Simulation summary

At the SCAN level, GaAl3N2P2 (P3m1) ((11-20)-plane biaxial strain: +1.5%) shows a calculated E_gap of 0.00 eV.

According to HISS, GaAuTe2 (R-3m) has a calculated E_gap of 0.00 eV.